First-principles data

optB88-vdW//rev-vdW-DF2 predicts that the reaction Si3H8* → SiH3SiHSiH3* + H* on Si-terminated TaSi2(10-12) precovered with 7.9 CH3 per nm² (1.53 nm² cell) (remark: the same calculation in rev-vdW-DF2 missed its lab check on clean surfaces' barriers; the surface itself rearranges; the layer rearranges into a lower form than its reference; an adsorbed state may be short-lived; it may split as it lands; the layer has a lower arrangement that the search missed; the saddle has no imaginary mode on a rigid slab; counts from the reactant's rearranged layer; the top may be too high, as its layer is in a higher form than the reactant's; the saddle is mainly another motion than the bond's breaking; further bonds break past the saddle) has an activation energy (Ea) relative to the adsorbed reactant state of 1.87 eV. LAK on r2SCAN geometries gives an In atom (bonded to 6 O; to 5 O without the defect; 2.54 Å from the defect) at interstitial H (charge +1; as a hydroxyl; nearest metals In at 2.5 Å, In at 2.6 Å, In at 2.6 Å, In at 2.8 Å and In at 3.1 Å) in amorphous In-Ga-Zn oxide (In:Ga:Zn = 10:1:1) (remark: such values missed their lab check, which had only other elements; a learned potential made the glass; includes a lasting rearrangement of the glass; the sign means little, as η is near 1) a ¹¹⁵In quadrupole coupling C_Q (eQV_zz/h) of 136 MHz. HISS gives H_i in amorphous InGaZnO4 with a low mass density of 5.53 g/cm³ (168-atom model no. 3, EF = E_CBM, chemical potential from ½H2) (remark: a learned potential made the glass; not checked against measurements) a formation energy at the most stable site in charge state +1 of -0.80 eV. r2SCAN on HSE06 geometries predicts that the (F_C + As_Si) complex in 4H-SiC (space group P6_3mc, hexagonal) (4H polytype, charge +1, spin 1/2, on the hexagonal site of Si and the quasi-cubic site of C, about C1 symmetry, nucleus: Si with 4 C at 1.88 to 1.89 Å, 2.94 Å from the atom with the most spin) has a Voronoi spin population of the atom of 0.026 electrons. r2SCAN+rVV10 predicts that a free-standing (-111) slab of monoclinic (P21/c) HfO2 with 6 cation layers (with 2 H2O taken up on each face, doped with 1 Ti for Hf per 44 Å² cell, dopants in the middle layers) (remark: not checked against measurements; sensitive to the arrangement of H) has a doping-induced change in vacuum-level offset (absolute value) of 0.10 eV. r2SCAN+rVV10 predicts that the ligand transfer Cl* + Zn(CH3)2 → CH3* + ZnCl(CH3), which hands CH3 to a top Hf atom (originally bonded to 4 O and 3 Cl) on chlorinated monoclinic HfO2(-111), with 9.2 Cl per nm² (1.31 nm² cell) (remark: not checked against measurements; includes the strain of a crowded layer) has an adsorption energy before reaction (negative if bound) of -0.39 eV and an E_rxn for the most stable form of the surface found, isolated reactants to isolated products of 0.46 eV. DD-r2SCAN gives the (H_i + Ti_Hf) complex in tetragonal HfSiO4 (space group I4_1/amd, tetragonal) (most favourable atomic arrangement for each defect charge) (remark: not checked against measurements) an algebraically smallest eigenvalue of Pij, the elastic dipole tensor, in the +1 charge state with EF at the valence-band edge (positive if the crystal expands) of -11.1 eV, an intermediate principal component of the defect elastic dipole in charge state +1, Fermi energy at the valence-band maximum, positive for a defect that expands the host of -6.4 eV and a P_max(q = +1, EF = E_VBM), largest eigenvalue of the elastic dipole tensor (positive = expansion) of -2.5 eV. r²SCAN gives a Be_Ta center in trigonal Ta2C (space group P-3m1, trigonal) a Bader charge on Be of 1.27 e, a magnetic moment on the Be atom of 0 μ_B, an Ω_rel of -4.3 Å^3 and a d_min(Be-C) of 2.12 angstrom. DLPNO-CCSD(T)/CBS//B3LYP-D4 plus ωB97M-V/SMD solvation gives the reaction of the F⁻ anion with SiF3–OSiH3 (model compound for SiO2) that cleaves the Si–O linkage in water (no extra explicit H2O, [etchant] = 1 M, associative mechanism) (remark: this method missed its lab check; no saddle was found, so a constrained structure stands in for it; with so few waters the separated reactants lie too high, so the etchant seems too reactive) a ΔG of TS2 vs. separated reactants (Si–O cleavage, 25 °C) of 27.9 kJ mol⁻¹. rev-vdW-DF2 on r2SCAN+rVV10 geometries predicts that one Ne atom in La2Si2O7 (amorphous) (remark: not checked against measurements; a learned potential made the glass; in some cells counted from a lower form of the glass, or a structure isn't fully relaxed) has a binding energy at the deepest site in the host (free gas as zero, negative if bound, median across 5 cells) of 0.15 eV. DD-PBE0 on HSE06 geometries predicts that a Ru_Ge center in diamond-cubic Ge (at the measured lattice, charge -1, spin 1/2, about C3v symmetry, nucleus: Ge with 1 Ru at 2.37 Å and 3 Ge at 2.45 Å, 2.37 Å from the atom with the most spin) (remark: sensitive to the k-mesh; rough, as it's sensitive to the k-mesh; the isotropic part lacks core polarization) has an a_iso(⁷³Ge) of -32.9 MHz and a b(⁷³Ge) (hyperfine tensor with A∥ = a + 2b) of -2.40 MHz. r²SCAN predicts that the C_Si–F complex near the interface between SiO2 and the polar faces of 4H-SiC (4H-SiC(0001) Si-face/SiO2, interface no. 1, 0.8 Å on the semiconductor side) (remark: one site in one model; includes a wider rearrangement of the stack; not checked against measurements) has an E_bind relative to an isolated F atom (Fermi energy at the 4H-SiC VBM, positive for exothermic binding) of 5.92 eV. r²SCAN predicts that ZnO (P63mc) at a doping level of 2.6×10²¹ cm⁻³ (6.25% substitution of Zn by Bi) (periodic dopant array, charge state q = 0, cell fixed to the undoped r2SCAN lattice, local symmetry 3m) (remark: not checked against measurements) has an average Bi nearest-neighbor distance of 2.215 angstrom, a minimum nearest-neighbour distance of Bi of 2.194 angstrom, a d_max(Bi–NN) of 2.278 angstrom, a distance of Bi from the ideal lattice position of 0.10 angstrom and an average nearest-neighbor distance of the replaced atom in the undoped crystal of 1.973 angstrom. ωB97X-D3(BJ) predicts that an intermediate of the gas-phase oxidative addition Ru(CH3)Cp(CO) + CH4 → RuH(CH3)2Cp(CO) (singlet state, after bond formation but before bond cleavage) has a scissile C–H bond distance of 1.14 angstrom, a MBO of the C–H bond that breaks in the reaction of 0.81, a Ru-C bond distance (bond that forms during the reaction) of 2.57 angstrom, a Mayer bond order of the Ru–C bond formed in the reaction of 0.24, a Ru-H bond distance (bond that forms during the reaction) of 1.87 angstrom and a Mayer bond order of the Ru–H bond formed in the reaction of 0.18. PBEsol on HSE06 geometries predicts that Mn on Si's site in zinc-blende SiGe (space group F-43m) (an ordered alloy, charge -2, spin 5/2, about Td symmetry, nucleus: Mn with 4 Ge at 2.46 Å, part of the defect and with the most spin) (remark: not checked against measurements) has a ⁵⁵Mn NQCC (eQV_zz/h) of 0.00 MHz. r2SCAN with semicore states gives a Zn atom (bonded to 4 O at 1.94 to 2.08 Å) in amorphous In-Ga-Zn oxide (In:Ga:Zn = 2:1:2) (defect-free, quenched sample 7) (remark: such values missed their lab check; a learned potential made the glass) a nuclear quadrupole coupling constant C_Q of ⁶⁷Zn of -26.7 MHz.